Computed values

elemental silicon, Vac_Si-Sb_Si complex, charge 0, spin 1/2, about Cs symmetry, nucleus: Si with 3 Si at 2.36 to 2.50 Å, 3.67 Å from the atom with the most spin, mean of 2 alike
functional: DD-PBE0 on HSE06 geometries
remark: the ground state is unsure; the isotropic part lacks core polarization
isotropic ²⁹Si hyperfine coupling a: -14.2 MHz
axial ²⁹Si hyperfine coupling b (A∥ = a + 2b): -1.24 MHz